DFT results

Within PBEsol, YLuAl2O6 [P-3m1] (+1.2% uniaxial strain along [0001]) is found to have a cell volume per atom of 12 Å³/atom.
ordered In0.25Ga0.75Sb [Amm2] was studied in SevenNet-0 (machine-learned potential), where its lowest zone-center optical phonon frequency (negative if imaginary) equals 41.59 cm-1.
SiO2 [Fddd] was studied in WC, where its calculated band gap equals 5.7 eV. When SiO2 (quartz, P3121) is measured, the band gap is 9.0 eV (approximate).
Ti4Ta4CN7 [Amm2] was studied in MACE-MPA-0 (machine-learned potential), where its cell volume per atom equals 10 Å³/atom.
Within SevenNet-0 (machine-learned potential), a two-dimensional (2D) nanosheet of GaS is found to have a mean 2D Young's modulus of 50.80 N/m.
Within HSE06+D3(BJ), rutile GeO2 [P42/mnm] (+2% uniaxial strain along [100]) is found to have a calculated band gap of 3.5 eV. As measured, unstrained GeO2 (rutile, P42/mnm) has a band gap of 4.68 eV.
4H-SiC was studied in r2SCAN, where its calculated minimum direct band gap equals 3.790 eV. In experiments on SiC (3C, F-43m), the smallest direct gap is 6.0 eV (298 K).
PtAl2 [I4/mmm] (-3% biaxial strain parallel to (001)) was studied in PET-OMat-S (machine-learned potential) (remark: without LO-TO splitting), where its maximum zone-center phonon frequency (no LO-TO splitting) equals 419 cm-1.
vacancy-ordered double perovskite Cs2HfI6 (ε_biax = +3% in the (110) plane, all other strains zero) was studied in PBEsol, where its average electronic part of the relative permittivity equals 4.159 and its orientationally averaged refractive index in the long-wavelength limit equals 2.039.
Within PBE, ordered ZnIn0.5Al1.5O4 [Cm] (-1% axial strain in the [100] direction) is found to have a calculated minimum direct band gap of 2.136 eV.
Ba2TiSnO6 [P4/mmm] was studied in PBEsol (remark: doubtful: it includes the strain energy of another functional's geometry), where its enthalpy of formation equals -2.9 eV per atom.
Within EAM (force field), FeCoNi [I4mm] (+2% biaxial strain in the (100) plane, other dimensions held) is found to have a total energy per atom referenced to zero strain of 9.456 meV/atom and an average in-plane stress (tensile positive) of 6.337 GPa.
Within r2SCAN, Rh3Si2Se2 [R-3m] is found to have an elastic modulus C33 of 263.4 GPa, an elastic modulus C44 of 62.42 GPa, a Voigt-Reuss-Hill Poisson ratio ν_VRH of 0.289, a longitudinal sound velocity vl (polycrystalline) of 5.360 km s⁻¹, a S-wave velocity of the polycrystalline material of 2.918 km s⁻¹ and a Debye temperature ΘD from the average sound velocity of 383.4 K.
ordered Sc0.5Al0.5N [R-3m] (+2% biaxial strain parallel to (11-20)) was studied in GW (G₀W₀@PBE), where its calculated minimum direct band gap equals 3.786 eV.
ordered SnS0.875Se0.125 [P2/m] was studied in r2SCAN, where its cell volume per atom equals 25 Å³/atom.
La3AgGeS7 [P63] (-1% biaxial strain in the (0001) plane) was studied in HSE06@PBE, where its calculated band gap equals 3.4 eV. Measurements on unstrained La3AgGeS7 (hexagonal, P63) find a band gap of 2.5 eV.
Within MACE-MPA-0 (machine-learned potential), Zr3Fe4Sb2 [P-62m] (+4.5% uniaxial strain along [11-20], other dimensions held) is found to have a total energy per atom referenced to zero strain of 16.99 meV/atom and an axial stress under uniaxial loading (tensile positive) of 6.410 GPa.
Within PBE+D3(BJ), TiSSe [P6_3mc] is found to have a volumetric mass density of 4.454 g/cm³, a mean nearest-neighbour distance of 2.467 Å, an a-axis length of 3.378 Å, a unit-cell parameter c of 11.99 Å and a mean distance between the titanium site and the 6 closest atoms of 2.495 Å.
Within PBE+D3(BJ), GaAl2N2As [Cm] is found to have a density of states N(E) averaged over approximately EF ± 0.4 eV of 0.089 states/eV per atom.
Within GFN1-xTB (tight binding), NbRu3O8 [Cmmm] (-1.5% axial strain in the [100] direction) (remark: doubtful: it relaxed to a cell whose proportions differ from the given one's by over 8%) is found to have a total energy per atom referenced to zero strain of 1.450 meV/atom and an axial stress under uniaxial loading (tensile positive) of -3.834 GPa.
Within LDA, orthorhombic perovskite BaTiO3 (+1% biaxial strain parallel to (001)) is found to have a calculated minimum direct band gap of 2.301 eV. In the lab, unstrained BaTiO3 (P4mm) shows a smallest direct gap of 3.05 eV (298 K, optical absorption).
A two-dimensional (2D) nanosheet of TaSnTe4 was studied in r2SCAN, where its workfunction equals 5.0 eV.
Within PBE, TiPtSi [F-43m] is found to have a calculated minimum direct band gap of 1.780 eV.
Within r2SCAN, LaYTa2O8 [C2] is found to have a mh* (harmonic average over directions) of 1.962 m0, a G_Hill of 67.60 GPa, an isotropic Young's modulus in the Voigt–Reuss–Hill (VRH) scheme of 176.3 GPa, a Voigt-Reuss-Hill Poisson ratio ν_VRH of 0.304 and a longitudinal sound velocity vl (polycrystalline) of 5.617 km s⁻¹.